Calculated properties

r²SCAN+rVV10 run on OH-terminated α-cristobalite SiO2(101) with 4.9 single Si-OH groups per nm², band of the Hf-N stretch of N bonded to two C and Hf (mixed with the torsion of CH3 bonded to C; one mode per cell) at the reacting site after the step O-H* + Hf(NEt2)4 → O-Hf(NEt2)3* + HNEt2, 1.6 nm² per periodic cell (remark: the product may have lower forms; less sure, as it couples to atoms that were held) finished: fraction of the band's vibrational character from the assigned motion = 52 %